DFT results

According to r²SCAN+SOC, a neutral Cu-on-Mo antisite defect (next to 12 Al) in orthorhombic WMo₃Cu₂Al₁₀ [Cmmm] (32-atom cell, μi = μi(pure element)) (remark: doubtful: it includes the strain energy of another functional's geometry) has a formation enthalpy of 1.72 eV. At the MS-B86bl level, Br replacing S (2-fold site) in monoclinic RbFeS₂ [C2/m] (1 in every 20 substituted) shows a theoretical maximum bandgap in the neighbourhood of the Fermi energy of 0.622 eV and a theoretical HOMO-LUMO gap of 0.407 eV. According to HSE12+SOC, a (110) slab of orthorhombic BaCa₃Ge₂ [Pmc2₁] (8.6 Å thick) has an E_vac − E_CBM of 1.98 eV. According to BEEF-vdW, orthorhombic Ca₃Zn₉In₂Ga [Fmm2] has a density of states within about 0.4 eV of the Fermi energy of 0.421 states/eV per atom.